Computed values

1. NH3* → NH2* + H* on Mo(110) precovered with 4.5 N(CH3)2/nm², 1.12 nm² cell: harmonic transition-state theory on optB88-vdW//rev-vdW-DF2 (remark: the same calculation in rev-vdW-DF2 missed its lab check on clean surfaces' barriers; the layer rearranges into a higher form than its reference, and a lower one may exist; the barrier may be too high, as the path starts above the reactants' lowest state) log10 of the forward rate constant in s⁻¹ (200 °C) 5.6, log10 of the forward rate constant in s⁻¹ (300 °C) 6.7, log10 of the forward rate constant in s⁻¹ (400 °C) 7.5, log10 of the backward rate constant in s⁻¹ (300 °C, per site at unit coverages) -2.0
2. CH2CC(O)CHCCC(ads) → CHCC(O)CHCCC(ads) + H(ads) on the Ir(211) surface: harmonic transition-state theory on RPBE//rev-vdW-DF2 log10 of the forward rate constant in s⁻¹ (200 °C) 5.1, log10 of the forward rate constant in s⁻¹ (300 °C) 6.5, log10 of the forward rate constant in s⁻¹ (400 °C) 7.5, log10 of the backward rate constant in s⁻¹ (300 °C, per site at unit coverages) 2.1
3. BF3(ads) → BF2(ads) + F(ads) on the Ru(0001) surface: harmonic transition-state theory on r2SCAN+rVV10//rev-vdW-DF2 (remark: the same calculation in rev-vdW-DF2 missed its lab check on barriers) log10 of the forward rate constant in s⁻¹ (200 °C) 5.8, log10 of the forward rate constant in s⁻¹ (300 °C) 6.7, log10 of the forward rate constant in s⁻¹ (400 °C) 7.4, log10 of the backward rate constant in s⁻¹ (300 °C, per site at unit coverages) 10.5, log10 of the reaction probability per collision from the gas (300 °C) -5.3
4. elementary step C2H4* → CH2CH* + H* on C-covered Rh(111) with 4.0 preadsorbed C atoms per nm², 1.01 nm² cell: harmonic transition-state theory on optB88-vdW//rev-vdW-DF2 (remark: the same calculation in rev-vdW-DF2 missed its lab check on clean surfaces' barriers) log10 of the forward rate constant in s⁻¹ (200 °C) 6.2, log10 of the forward rate constant in s⁻¹ (300 °C) 7.3, log10 of the forward rate constant in s⁻¹ (400 °C) 8.0, log10 of the backward rate constant in s⁻¹ (300 °C, per site at unit coverages) 9.4
5. the reaction BOC(CH3)(CHC(CH3)(O))* → acac* + B* on Cu(111), acac: acetylacetonate: harmonic transition-state theory on optB88-vdW//rev-vdW-DF2 (remark: the same calculation in rev-vdW-DF2 missed its lab check on barriers) log10 of the forward rate constant in s⁻¹ (200 °C) -9.5, log10 of the forward rate constant in s⁻¹ (300 °C) -5.7, log10 of the forward rate constant in s⁻¹ (400 °C) -3.0, log10 of the backward rate constant in s⁻¹ (300 °C, per site at unit coverages) 9.8
6. elementary step *SiI3N(C(CH3)(NCH(CH3)2))(CH(CH3)2) → *SiI2N(C(CH3)(NCH(CH3)2))(CH(CH3)2) + *I on δ-Ni2Si(100) (Ni-terminated, axes b < a < c): harmonic transition-state theory on RPBE//rev-vdW-DF2 (remark: a lower, chelated state may have been missed; further bonds break past the saddle; the reactant is unbound in this method, so this means little) log10 of the forward rate constant in s⁻¹ (200 °C) 11.5, log10 of the forward rate constant in s⁻¹ (300 °C) 11.7, log10 of the forward rate constant in s⁻¹ (400 °C) 11.8